Q: What does r²SCAN, with a core hole give for LiBe3AlC2H2 (space group P63mc) (element: C)?
A: The site-averaged carbon 1s XPS binding energy calculated with a core hole is 282.18 eV and the ΔEB of C 1s (max − min over sites) is 0.39 eV.